formula, symmetry, case, method, remark, quadrupole coupling eQVzz/h of ¹¹⁵In [MHz], net spin on the atom (in its Voronoi cell) [electrons]
bixbyite In2O3, "Ia-3, #206", "Ga_In-Mg_In pair, charge 0, spin 1/2, on the In site with 6 O at a mean 2.18 Å and the In site with 6 O at a mean 2.19 Å, about C1 symmetry, nucleus: In with 5 O at 2.11 to 2.20 Å, 2.57 Å from the atom with the most spin", DD-PBE0 on HSE06 geometries, "a lower, rearranged state exists", -138, -0.004